Computed values

formula & symmetry & system & method & remark & a$_{iso}$(¹⁷O) [MHz] & anisotropic part b of the ¹⁷O hyperfine interaction (A∥ = a$_{iso}$ + 2b) [MHz] & quadrupolar coupling constant χ of oxygen-17 [MHz] & Voronoi spin population of the atom [electrons] \\
\hline
o-HfO$_{2}$ & Pca2$_{1}$ & Ti substitutional on Hf adjacent to an O vacancy (TiHf–VO), charge +1, spin 1/2, on the O site with 4 Hf at a mean 2.18 Å, about C1 symmetry, nucleus: O with 2 Hf at 2.03 to 2.09 Å and 1 Ti at 2.04 Å, 2.04 Å from the atom with the most spin & DD-PBE0 on HSE06 geometries & the electron may be partly the host's own & 2.05 & -2.28 & 1.46 & 0.015 \\